Computed values

1. one Ag atom on free-standing monolayer 1T-TiS2 with two S vacancies, one in each face and as close as they can be, at the transition state for passing through: r2SCAN+rVV10 (remark: the spin state depends on the k-mesh) Hirshfeld moment of Ag 0.04 μB, net spin moment 3 μB
2. isolated Ge⁰–Rb⁰ atom pair, lowest electronic state found, head-on collision, vs. center-of-mass energy: scalar-relativistic r2SCAN (remark: not checked against measurements) distance of closest approach (at 1 eV) 2.242 Å, distance of closest approach (at 3 eV) 2.019 Å, distance of closest approach (at 10 eV) 1.700 Å, distance of closest approach (at 30 eV) 1.406 Å, distance of closest approach (at 100 eV) 1.093 Å, distance of closest approach (at 300 eV) 0.833 Å
3. cubic BN (space group #216), Cu(i) center, q = +1: HSE06 (remark: from a small supercell, whose images affect the defect strongly) on-site force constant of Cu (softest direction) 5.2 eV/Å², on-site force constant of Cu (intermediate direction) 45.2 eV/Å², on-site force constant of Cu (stiffest direction) 45.2 eV/Å²
4. clean (111) surface of copper, methoxo(methyl)bis(methylcyclopentadienyl)hafnium adsorbed on a full inhibitor layer of pyridine (bound by pyridine → C5H4N* + ½ H2; 4.7 per nm²), less one molecule per cell,, 1.48 nm² supercell, gas pressure 10 Pa: transition-state theory on r2SCAN+rVV10 (remark: not checked against measurements; with estimated vibrations) log10 of the equilibrium fractional coverage by the intact molecule, ignoring reactions (250 °C) -6.1
5. orthorhombic Hf0.5Zr0.5O2(100) on amorphous SiO2, O atom (bonded to 1 Si at 1.62 Å and 1 Zr at 2.06 Å with an angle of 120°; 2.5 Å from the defect's centre; 0.5 Å into the amorphous SiO2 from the interface) at an O vacancy (charge 0; 1.8 Å into the orthorhombic Hf0.5Zr0.5O2 from the interface) in a stack: r2SCAN ΔSCF on HSE06 geometries (remark: atoms' shifts narrowly missed their lab check; one small model of the interface; the alloy is an ordered stand-in) core-level O 1s binding-energy shift (relative to the same atom without the defect) -0.10 eV
6. isolated Cl⁰–Cu⁰ atom pair, lab energies for Cu on stationary Cl, classical scattering off the repulsive wall of the lowest electronic state found: scalar-relativistic r2SCAN (remark: not checked against measurements) nuclear stopping cross section (at 279 eV) 381 eV Å², nuclear stopping cross section (at 838 eV) 692 eV Å², nuclear stopping cross section (at 2793 eV) 1240 eV Å², nuclear stopping cross section (at 8378 eV) 1770 eV Å²
7. amorphous indium gallium zinc oxide with an atomic ratio of In:Ga:Zn = 3:1:1, O atom (bonded to 2 In, 1 Ga and 1 Zn; 3.06 Å from the defect) at an O vacancy (charge 0; the missing O was bonded to 2 In and 2 Zn; nearest metals In at 1.7 Å, Zn at 2.1 Å, In at 2.2 Å, Zn at 2.6 Å and Ga at 3.2 Å): r2SCAN (remark: such values missed their lab check; a learned potential made the glass) quadrupole coupling C_Q of ¹⁷O 1.69 MHz, field-gradient asymmetry η 0.83
8. monoclinic HfO2 (space group #14), Si(Hf)-Cu(i) associate, most stable configuration of each charge state: r2SCAN (remark: the supercell may bias an open shell's anisotropy; not checked against measurements) lowest principal value of the elastic dipole (positive if it expands the crystal) (charge +2, Fermi level at the valence band top) -13.1 eV, middle principal value of the elastic dipole (positive if it expands the crystal) (charge +2, Fermi level at the valence band top) 2.6 eV, highest principal value of the elastic dipole (positive if it expands the crystal) (charge +2, Fermi level at the valence band top) 9.2 eV
9. pristine tungsten (110) surface, one impact of a neutral 25 eV Ar atom, θi = 0° from the normal, aim point 0.1 Å off the topmost W, impact parameter b = 0.10 Å (top W) and 1.48 Å (W, 2.1 Å deep), T_slab = 0 K, at peak projectile force F_max: r2SCAN (remark: not checked against measurements; one trajectory, not a mean) potential energy (relative to the slab at rest and the projectile far away) 21.42 eV
10. reaction 3 MoO2F2(g) + 2 CH3CH2I(g) → Mo(s) + 2 MoOF3(g) + 4 CO(g) + 5 H2(g) + 2 I(g): optB88-vdW//rev-vdW-DF2 (remark: this method missed its lab check, putting depositions too far uphill) electronic reaction energy 12.01 eV, reaction free energy with each gas at 1 bar (200 °C) 5.78 eV, reaction free energy with each gas at 1 bar (300 °C) 4.71 eV, reaction free energy with each gas at 1 bar (400 °C) 3.63 eV
11. gas-phase dissociative electron attachment e⁻ + Nb(NtBu)(OH) → Nb(NtBu) + OH⁻: ωB97M-V//ωB97X-D3(BJ) (remark: not checked against measurements; a ground state's spin is unsure) thermochemical threshold energy at 0 K 3.17 eV
12. SiCl4 adsorbed on bare Pt(111), coverage 0.94 per nm², intact: r2SCAN+rVV10 (remark: partly dissociated, with a bond stretched by over 18%; at best metastable, as a reacted form is lower in r2SCAN+rVV10) deformation energy of the surface 0.21 eV, deformation energy of the adsorbate 4.19 eV, interaction energy of the deformed adsorbate and surface -5.49 eV, nonlocal dispersion term of the adsorption energy -0.71 eV, zero-point energy change on adsorption -0.01 eV, highest harmonic wavenumber of the adsorbate 569 cm-1